Calculated properties

| Crystal | Symmetry | System | Theory | Remark | Result |
|---|---|---|---|---|---|
| β-phase Si₃N₄ (0001) surface with areal densities of 6.0 NH₂/nm² and 6.0 NH/nm² | - | band of the rock of CH3 bonded to N (the 2nd highest in wavenumber of 4 such; one mode per cell) at the reacting site after the step N-H* + SiMe3(NMe2) → N-SiMe2(NMe2)* + CH4, computational cell 1.5 nm² in area | r²SCAN+rVV10 | not checked against measurements; the product may have lower forms | infrared intensity (per cell, field normal to the surface) 1.9 km/mol |
| N on O's site in amorphous InGaZnO4 (cooled at 270 K/ps) | - | mean over sites, Fermi level at the conduction band minimum, against ½N2 and ½O2 | DFT-r2SCAN | a learned potential made the glass; not checked against measurements, and a related check on crystals missed | formation energy (charge +1) 5.39 eV; formation energy (charge -1) 4.06 eV |
| gas-phase dissociative electron attachment e⁻ + ZnMe(dmp) → ZnMe + dmp⁻ | - | dmp: 3-dimethylaminopropyl | ωB97M-V//ωB97X-D3(BJ) | not checked against measurements | thermochemical threshold energy at 0 K 3.31 eV |
| the gas-phase reaction Al(CH3CH(CH3)O)(CH3)2 + Si(O)(OSiH3)2 → Al(OSi(CH3)(OSiH3)2)(CH3CH(CH3)O)(CH3) | - | second reactant: a molecular model of a silanone, which is an Si=O; surface modeled: silica | ωB97X-D3(BJ) | the new group bends back onto the metal, which a surface may not allow | reaction entropy at 298 K and 1 bar -242.1 J/(mol K); zero-point contribution to the reaction enthalpy 15.3 kJ/mol |
| gaseous MoCl(NCMe)2 | - | name: bis(acetonitrile)chloromolybdenum | binary-encounter-Bethe (BEB) theory on Hartree-Fock orbitals with an ωB97M-V threshold | not checked against measurements; Hartree-Fock's electronic state may differ from DFT's | peak total electron-impact ionization cross section 22.0 Å²; electron energy at the peak of the ionization cross section 72 eV |
| wurtzite GaN | P63mc | F on N's site next to a vacancy of Ga, charge 0, spin 1/2, about C1 symmetry, nucleus: N with 4 Ga at 1.95 to 1.96 Å, 2.98 Å from the atom with the most spin | DFT-HSE06 | - | principal ¹⁴N hyperfine value (smallest in size) 2.53 MHz; principal ¹⁴N hyperfine value (middle in size) 2.54 MHz; principal ¹⁴N hyperfine value (largest in size) 8.98 MHz; core-polarization part of the isotropic ¹⁴N hyperfine coupling -2.03 MHz |
| amorphous In-Ga oxide (In:Ga = 3:1) | - | O atom (bonded to 2 In and 1 Ga at 1.79 to 2.12 Å), defect-free, quenched sample 2 | LAK on r²SCAN geometries | such values missed their lab check; a learned potential made the glass | quadrupole coupling C_Q of ¹⁷O 4.20 MHz |
| MeOH adsorbed on hydroxylated rutile SnO2(110), with 4.7 terminal OH and 4.7 bridging OH per nm² | - | coverage 0.78 × 10¹⁴ cm⁻², molecular state | ωB97M-V//r²SCAN+rVV10 | not checked against measurements; depends on the slab's thickness | adsorption energy (negative if bound) -0.61 eV |
| AlN(101̄0) with 1 ML of NH₂ on Al and 1 ML of H on N (1 ML = one per top-layer atom of that element) | - | Al atom (in CH5AlN; bonded to N and C, and to 2 N of the surface) of the adsorbed product of the step N-AlMe2* + NH3 → N-AlMe(NH2)* + CH4 (earlier: AlMe3 monomer binds at N-H and loses Me as CH4), 1.08 nm⁻² coverage | HSE06 ΔSCF on r²SCAN+rVV10 geometries | not checked against measurements; the product may have lower forms | core-level Al 2p3/2 binding-energy shift (relative to Al bonded to 3 C in gaseous AlMe3) -2.03 eV |
| layer of atomic bromine adsorbed on the nitrogen-terminated (101̄1) face of ε-TaN | - | slab area 1.12 × 10⁻¹⁴ cm² per cell | r²SCAN+rVV10//rev-vdW-DF2 | not checked against measurements | mean formation energy per adsorbate (0.9 per nm², against Br2(g)) -3.34 eV; mean formation energy per adsorbate (1.8 per nm², against Br2(g)) -3.36 eV; mean formation energy per adsorbate (3.6 per nm², against Br2(g)) -3.36 eV; mean formation energy per adsorbate (4.5 per nm², against Br2(g)) -3.10 eV; mean formation energy per adsorbate (5.4 per nm², against Br2(g)) -2.92 eV; mean formation energy per adsorbate (6.3 per nm², against Br2(g)) -2.76 eV |
| O2 adsorbed on Si-terminated NiSi2(111) | - | - | optB88-vdW//rev-vdW-DF2 | the same calculation in rev-vdW-DF2 missed its lab check on binding energies; some starts fell apart, so it may be short-lived | harmonic free energy of adsorption at 10 Pa (200 °C) -0.96 eV; harmonic free energy of adsorption at 10 Pa (300 °C) -0.74 eV; harmonic free energy of adsorption at 10 Pa (400 °C) -0.51 eV |
| an isolated pair of neutral Y and Sn atoms | - | lowest electronic state found, relative to the separate atoms | scalar-relativistic LDA | not checked against measurements | interaction energy (1.3 Å apart) 69.43 eV; interaction energy (1.4 Å apart) 46.96 eV; interaction energy (1.5 Å apart) 31.25 eV; interaction energy (1.6 Å apart) 20.48 eV; interaction energy (1.8 Å apart) 8.009 eV; interaction energy (2 Å apart) 2.077 eV |
| gaseous InI3⁻ | - | doublet, anion of: indium triiodide | ωB97X-D3(BJ) | - | Hirshfeld charge on the In atom 0.13 e; Hirshfeld charge on each I atom -0.38 e; Hirshfeld spin population on the In atom 0.58; Hirshfeld spin population on each I atom 0.14 |
| β-Mn-type Mo₃Al₂C | - | at the r2SCAN equilibrium geometry | DFT-r2SCAN | - | product ρλ of resistivity and mean free path (constant mean free path) 23.9 ×10⁻¹⁶ Ω m² |
| an isolated pair of neutral Cu and Zr atoms | - | lowest electronic state found, positive if the Zr end is positive | scalar-relativistic r²SCAN | - | dipole moment (0.25 Å apart) -1.19 D; dipole moment (0.3 Å apart) 1.95 D; dipole moment (0.35 Å apart) 3.56 D; dipole moment (0.4 Å apart) -0.72 D; dipole moment (0.45 Å apart) 3.40 D; dipole moment (0.5 Å apart) 2.68 D |
| short-circuited metal-insulator-metal stack (metal: Mo(110), insulator: wurtzite AlN(0001)) | - | film: 6 cation layers, single domain, electrodes: BCC Mo strained to film, interfaces: abrupt | r²SCAN+rVV10 | not checked against measurements; the film is so thin that its interfaces distort its middle | out-of-plane electric field in the film (negative if it opposes the polarization) 5.2 MV/cm |
| MoP | P-6m2 | free-standing 0.56 nm thick (10-10) film, 4 atomic layers, unlike faces with the top one P-terminated | PBEsol on rescaled r²SCAN geometries | not checked against measurements | excess energy over the bulk crystal (0 K) 0.756 eV/atom; excess energy per nominal surface area (0 K) 2.39 J/m² |
| the gas-phase reaction Mg(OiPr)2 + NH3 → Mg(NH2)(OiPr) + iPrOH | - | - | ωB97M(2)//PBE0-D3(BJ) | not checked against measurements | reaction enthalpy at 298 K 58.2 kJ/mol |
| clean W(110) | - | reaction N2H4 → NHNH2* + H* (dissociative adsorption), slab model with a 1.13 nm² lateral cell | RPBE//r²SCAN+rVV10 | not checked against measurements | adsorption energy before reaction (negative if bound) -1.02 eV; reaction energy (from the separated reactants to the product) -2.19 eV |
| Ge | P63/mmc | interstitial Cu at the I3 (T2) stacking fault on (0001), charge +1 | PBEsol on rescaled r²SCAN geometries (VASP) | not checked against measurements; the reference site may not be converged | segregation energy (on the lowest site in or beside the fault, negative if bound) 0.050 eV |
| butanal adsorbed on bare β-Mo2N(001) | - | coverage 0.69 × 10¹⁴ cm⁻², molecular state | r²SCAN+rVV10 | this method missed its lab check; the surface is metastable, as it has a lower form | adsorption energy (negative if bound) -2.41 eV |
| O on Se's site in free-standing monolayer 2H-MoSe2 | - | - | rev-vdW-DF2 | not checked against measurements | formation energy when neutral (from O2 gas and solid Se) -1.64 eV |
| isolated Li⁰–Ru⁰ atom pair | - | lowest of the calculated electronic states | scalar-relativistic r²SCAN | - | energy of the next electron configuration found above the lowest (1.5 Å apart) 0.16 eV; energy of the next electron configuration found above the lowest (1.6 Å apart) 0.15 eV; energy of the next electron configuration found above the lowest (1.8 Å apart) 0.24 eV; energy of the next electron configuration found above the lowest (2 Å apart) 0.27 eV |
| Al substitutional for Si at the C11b MoSi₂ (211) twin boundary | - | A = 0.85 nm² per solute | DFT-r2SCAN | not checked against measurements | segregation energy from a substitutional site in bulk MoSi2 (negative if bound) (most stable site) -0.67 eV |
| the reaction CH3CH2CHCH2* → CH3CHCHCH2* + H* on Rh(211) | - | - | harmonic transition-state theory on RPBE//rev-vdW-DF2 | - | log10 of the forward rate constant in s⁻¹ (200 °C) 12.2; log10 of the forward rate constant in s⁻¹ (300 °C) 12.4; log10 of the forward rate constant in s⁻¹ (400 °C) 12.5; log10 of the backward rate constant in s⁻¹ (300 °C, per site at unit coverages) 7.2; log10 of the reaction probability per collision from the gas (300 °C) -0.1 |
| reaction Ga(OH)₂(H₂O)-OGa(OH)₂(H₂O) + CH3COOH (aq, Ga-O cleavage, Ga₂O₃ cluster model) | - | 3 added explicit waters, c(etchant) = 1 mol/L, via initial addition of the new group to the metal | LC-ωPBE-D3(BJ)/SMD//B3LYP-D4 | this method missed its lab check; the change with temperature is unreliable; the metal has fewer neighbors than in many solids, so may react far more easily than its film; the metal may hold too few waters; ωB97M-V's barriers on metals are below measured ones; forms with a further bridge, which can be much lower, were left out | log10 of the Eyring rate per bond in s⁻¹ (80 °C, 1 mol/L of etchant) 6.6 |
| host Si-O bond close to the interface of an amorphous ZrO₂ film on amorphous SiO₂ | - | 1.4 Å into the amorphous SiO2 from interface 1, total charge 0, reaction: Si-O + H2 → Si-H + H-O | HISS | one path at one site in one model; not checked against measurements | energy of the initial state relative to the neutral site alone and H2 in the gas 0.06 eV; energy of the transition state relative to the neutral site alone and H2 in the gas 4.23 eV |
| Ni2CuSb | Fm-3m | r2SCAN structure | PBEsol + Boltzmann transport with a constant relaxation time | the same calculation in r2SCAN missed its lab check on Hall coefficients for a constant mean free path; the lattice has imaginary phonons at 295 K in one or more functionals | ordinary weak-field Hall coefficient at 295 K (negative if electron-like) 0.309 ×10⁻¹⁰ m³/C |
| amorphous In-Ga-Zn-O (In:Ga:Zn = 1:3:6) | - | O atom (bonded to 1 In and 2 Ga; to 1 In, 2 Ga and 1 Zn without the defect; 2.38 Å from the defect) at an O vacancy (charge +2; the missing O was bonded to 1 Ga and 3 Zn; nearest metals Zn at 2.1 Å, Zn at 2.4 Å, Ga at 2.5 Å, Ga at 2.9 Å and Zn at 3.2 Å) | DFT-r2SCAN | not checked against measurements; a learned potential made the glass; the structure isn't a minimum in HSE06; includes a lasting rearrangement of the glass; without the cell's charged background, about 0.2 eV higher per unit of positive charge; with the core hole its sign may differ | initial-state O 1s binding-energy shift (relative to its element's mean in the defect-free film) 0.02 eV; initial-state O 1s binding-energy shift (relative to the same atom without the defect) -0.28 eV |
| a-InGaO (In:Ga = 1:1) | - | In atom (bonded to 5 O; to 6 O without the defect; 2.58 Å from the defect) at an O vacancy (charge +2; the missing O was bonded to 3 In and 1 Ga; nearest metals In at 2.2 Å, Ga at 2.3 Å, In at 2.5 Å, In at 2.6 Å and Ga at 3.8 Å) | DFT-r2SCAN | such values missed their lab check, which had only other elements; a learned potential made the glass | quadrupole coupling C_Q of ¹¹⁵In 265 MHz; field-gradient asymmetry η 0.11 |
| wurtzite-type AlN with lithium substituted on 4.17% and vanadium on 4.17% of the cation sites | - | zero external stress, random alloy modelled by one Al₄₄Li₂V₂N₄₈ SQS, no domain walls | r²SCAN+rVV10 | not checked against measurements | elastic constant C11 377 GPa; elastic constant C12 136 GPa; elastic constant C13 107 GPa; elastic constant C33 340 GPa; elastic constant C44 114 GPa |
| reaction TiCpCl3* → TiCl3* + (Cp)* on Al-terminated γ-TiAl(110) | - | - | harmonic transition-state theory on optB88-vdW//rev-vdW-DF2 | the same calculation in rev-vdW-DF2 missed its lab check on barriers; DFT didn't follow the whole path; the saddle is mainly another motion than the bond's breaking | log10 of the forward rate constant in s⁻¹ (200 °C) 1.3; log10 of the forward rate constant in s⁻¹ (300 °C) 3.1; log10 of the forward rate constant in s⁻¹ (400 °C) 4.5; log10 of the backward rate constant in s⁻¹ (300 °C, per site at unit coverages) 0.6; log10 of the reaction probability per collision from the gas (300 °C) -4.6 |